Calculated properties

| Formula | Symmetry | Case | Method | Remark | Result |
|---|---|---|---|---|---|
| uncovered (111) face of rhodium | - | C atom (bonded to 3 H and N; one of 3 alike) of intact adsorbed AlH3(NMe3), adsorbed at a surface density of 1.01 × 10¹⁴ per cm² | RPBE ΔSCF on r2SCAN+rVV10 geometries | its lab check passed, but had no case like this; partly dissociated, with a bond stretched by over 18%; the hole is probably overscreened in this small cell; a charge-transfer final state, so the main line may lie higher | C 1s core-level binding energy (CLBE, Fermi-level reference, aligned to one measured peak) 287.47 eV |
| isolated Sn atom dissolved interstitially in a-C:H (H atomic fraction 36%) | - | 0 charge state, average over supercells | PBEsol on r2SCAN geometries | not checked against measurements; the glass is a bond-switching model; a lower path may be missing | barrier to diffuse 10 Å from its lowest-energy site 2.83 eV |
| ordered Sc0.125Al0.875N | Cm | Ag interstitial, alloy with ordered site occupancies, growth conditions best suited to forming the defect, μ_Ag − μ_Ag(elemental) = 0 eV | r2SCAN with HSE06 band edges | a lower state may be missing; not checked against measurements | defect formation energy ΔHD,q (q = +2, EF = EV) 2.84 eV; defect formation energy ΔHD,q (q = +1, EF = EV) 3.17 eV; defect formation energy ΔHD,q (q = 0, EF = EV) 7.80 eV; defect formation energy ΔHD,q (q = -3, EF = EV) 23.69 eV; defect formation energy at mid-gap 5.84 eV |
| bare monoclinic HfO2(-111) | - | band of the antisymmetric Mo-F stretch of F bonded to Mo (one mode per cell) at the reacting site after the step MoF6 → MoF5* + F*, 1.3 nm² cell | rev-vdW-DF2 | such values missed their lab check in r2SCAN+rVV10; other bonds also changed, which the equation doesn't show; the product may have lower forms | ν̃_harm 613 1/cm |
| amorphous indium-zinc oxide (2:1 In:Zn) | - | O atom (bonded to 3 In and 1 Zn at 2.09 to 2.46 Å), sample 7, generated by quenching, no defect introduced | HSE06 on r2SCAN geometries | such values missed their lab check; a learned potential made the glass | ¹⁷O quadrupolar coupling constant C_Q 2.51 MHz |
| gas-phase dissociative ionization e⁻ + Co(NH2)(iPr-amd) → Co(NH2) + iPr-amd⁺ (rearranged) + 2 e⁻ | - | iPr-amd: N,N'-diisopropylacetamidinato | ωB97M-V//ωB97X-D3(BJ) | not checked against measurements; spin-contaminated | 0 K thermochemical threshold energy 9.44 eV |
| zircon-type ZrSiO4 | - | Ni interstitial | DD-RSH-CAM | a lower state may be missing; less sure for a partly filled d or f shell; this method missed its lab check | (-1/-2) defect level above the top of the valence band 7.55 eV; (-1/-2) defect level below the bottom of the conduction band 0.45 eV |
| the gas-phase protolysis NiCp(NO) + HCOOH → Ni(HCOO)(NO) + CpH | - | - | PW6B95-D3(BJ)//ωB97X-D3(BJ) | the same calculation in ωB97M-V missed its lab check on transition metals' reaction enthalpies; spin-contaminated | molar reaction enthalpy ΔrH at T = 298 K 66.4 kJ/mol |
| K_Ru in a-Ru46W28N26 | - | mean value over the sites sampled | r²SCAN | not checked against measurements; a learned potential made the glass; only 2 sites gave a value | E_sub (vs. bulk K and bulk Ru) 3.34 eV |
| amorphous gallium-zinc oxide (2:1 Ga:Zn) | - | Ga atom (bonded to 4 O at 1.82 to 1.88 Å), sample 7, generated by quenching, no defect introduced | r²SCAN | such values missed their lab check; a learned potential made the glass | ⁷¹Ga quadrupolar coupling constant C_Q 13.5 MHz; EFG tensor asymmetry 0.66 |
| zincblende indium monophosphide | F-43m | Cl-for-P substitution, charge-neutral defect, Cl relaxed from the lattice site to an interstitial-like position next to a vacancy | r²SCAN | rough, as an atom is too loosely held to be harmonic | minimum principal value of the onsite force-constant tensor Φii of the chlorine atom 0.5 eV/Å²; intermediate principal on-site spring constant k_mid of chlorine 3.0 eV/Å²; Cl self-force constant along the stiffest principal axis 7.0 eV/Å² |
| silicon vacancy (V_Si) in the vicinity of the Si(001)-Si4O5N2 interface | - | 3.4 Å on the Si side of interface 1, site bonded to 4 Si atoms | HISS | one site in one model; a nearby site is lower; a lower state of another sort isn't counted; a broken-symmetry spin state; the same calculation in HSE06 missed its lab check | Et − Ev (+1/0), Si 0.19 eV; Et − Ev (0/-1), Si 1.08 eV |